{"formula": "V2Pd2Pt", "sg": "Cmmm", "xc": "r2SCAN meta-GGA", "EFG Vzz (V) [×10²¹ V/m²]": 1.15, "EFG asymmetry (V)": 0.03, "absolute value of the nuclear quadrupole coupling constant of vanadium [MHz]": 1.45, "V NQR frequency ν_NQR (highest line) [MHz]": 0.310, "EFG Vzz (Pd) [×10²¹ V/m²]": 5.54, "EFG asymmetry (Pd)": 0.35}
{"formula": "HoPdSn", "sg": "P-62m", "xc": "r2SCAN meta-GGA", "bulk modulus [GPa]": 106}